First-principles data

DFT-LDA run on Co3Ga2Ge in Cmmm finished: density of states N(E) averaged over approximately EF ± 0.2 eV = 0.672 states/eV per atom, degree of spin polarisation around EF = 21.08 %, maximum local spin moment = 0.404 Bohr magnetons
PET-OMat-S (machine-learned potential) run on Nb2RuTa in F-43m finished: volume per atom = 16.9 Å3/atom
optB86b-vdW run on RaNiBr6 in R-3m finished: volume per atom = 28.6 Å3/atom
GW (G0W0 from PBE) run on AuC2N3 in Cmcm, -2.4% biaxial strain in the (001) plane finished: theoretical E_gap = 3.66 eV
AM05 run on CaLu2O4 in Fd-3m (remark: doubtful) finished: reciprocal of the direction-averaged inverse hole effective mass = 1.689 m_0
SevenNet-l3i5+D3(BJ) (machine-learned potential) run on LaInCu2O4 in P-3m1 finished: c44 = 8.80 GPa, Poisson's ratio (Voigt–Reuss–Hill average) = 0.407, polycrystalline longitudinal sound velocity = 4.876 km/s, aggregate shear-wave velocity VS = 1.927 km/s, Debye temperature ΘD from the average sound velocity = 257.9 K
BEEF-vdW run on CsRbSe in F-43m finished: Poisson's ratio (Voigt–Reuss–Hill average) = 0.318, polycrystalline longitudinal sound velocity = 2.380 km/s, aggregate shear-wave velocity VS = 1.228 km/s, Debye temperature ΘD from the average sound velocity = 111.3 K
DFT (PBEsol) run on Ge3SeTe2 in Immm finished: modulus of rigidity (Hill average) = 46.35 GPa, Hill Young's modulus EH = 110.3 GPa, Poisson's ratio (Voigt–Reuss–Hill average) = 0.189, polycrystalline longitudinal sound velocity = 4.385 km/s, aggregate shear-wave velocity VS = 2.715 km/s, Debye temperature ΘD from the average sound velocity = 307.7 K